First-principles data

the reaction Si2H6* + Cl* → SiH3SiH2* + HCl* on Ni/Si-terminated NiSi(111) | r2SCAN+rVV10//rev-vdW-DF2 (remark: the same calculation in rev-vdW-DF2 missed its lab check) | ETS − EIS, with the reactants adsorbed separately as the initial state: 1.41 eV
interstitial H in amorphous In-Zn oxide (In:Zn = 5:1), 174-atom sample no. 6, Fermi level at the conduction band minimum, against ½H2 | DD-PBE0 (remark: a learned potential made the glass; not checked against measurements) | formation energy E^f[X^q] of the lowest-energy site, q = +1: -1.35 eV | lowest formation energy over sites at charge -1, considering only hydride configurations at -1: 0.69 eV
amorphous Si3N4 with 4.3 NH2 and 4.3 NH per nm², reaction N-H* + AlHMe2 → N-AlMe2* + H2 (AlHMe2 = hydridodimethylaluminium), 1.16 nm² cell, gas at 10 Pa | transition-state theory on r2SCAN+rVV10 (remark: this method missed its lab check on sticking probabilities; a higher saddle may lie on the way; its edge-sharing tetrahedra may be unusually reactive; one patch of a glass that a learned potential made; the slab has a lower form) | Arrhenius activation energy referenced to the adsorbed state at 250 °C: 0.62 eV | log10 of the frequency factor for reaction of the adsorbed molecule in s⁻¹ at 250 °C: 13.0 | log10 of the forward rate constant from the adsorbed state (s⁻¹) at 250 °C: 7.1 | log10 of the backward rate constant (s⁻¹) at 250 °C: 11.2 | decadic logarithm of the reaction probability per incident molecule at 250 °C: 0.0
otherwise hydrogen-covered (110) surface of silicon, reaction Si2Cl6(g) → Si2Cl5* + Cl* (dissociative adsorption) at two bonded surface atoms (bare Si and bare Si), 1.25 nm² supercell | r2SCAN+rVV10 (remark: this method missed its lab check on barriers) | reaction barrier with respect to the adsorbed initial state: 0.28 eV | E(TS) − E(separated reactants): -0.14 eV | ΔE‡_rev: 2.12 eV | overall activation energy (maximum energy increase from any state to any later state): 0.28 eV
InGaZnO₄ (amorphous, quench rate = 3 K/ps), Zn atom (bonded to 5 O; 3.05 Å from the defect) at interstitial H (charge -1; as H on metal; nearest metals Zn at 1.7 Å, In at 2.0 Å, Ga at 2.4 Å, Zn at 3.0 Å and Ga at 3.1 Å) | LAK on r2SCAN geometries (remark: such values missed their lab check; a learned potential made the glass; usually not the lowest form at this charge) | ⁶⁷Zn quadrupole coupling C_Q (eQV_zz/h): 12.5 MHz
polar dissociation of an isolated MoO₂ClBr molecule to MoO₂Br⁺ and Cl⁻ by electron impact | PBE0-D3(BJ)//ωB97X-D3(BJ) (remark: not checked against measurements) | thermochemical threshold at 0 K: 9.90 eV
the second transition state in the aqueous cleavage of the Si-N bond of Si(NH2)2F-NHSiH3 (a cluster model of silicon nitride) by HF2⁻, 3 further explicit waters, etchant at 1 mol/L, associative path; at this point: Si-F forms | ωB97M-V/SMD//B3LYP-D4 | Si(central)–N(leaving) Wiberg index: 0.69 | IAO charge on the central Si atom: 1.84 e | leaving-nitrogen IAO charge: -1.20 e | Wiberg bond index (WBI) for the incipient Si–F bond: 0.17
HfAuGa in P6̄m2, hexagonal, r2SCAN-relaxed structure | LAK | G/A (ballistic) across (0001): 0.185 ×10¹⁵ S/m² | G/A (ballistic) across (101̄0): 0.174 ×10¹⁵ S/m² | G/A (ballistic) across (112̄0): 0.176 ×10¹⁵ S/m² | G/A (ballistic) across (101̄1): 0.183 ×10¹⁵ S/m²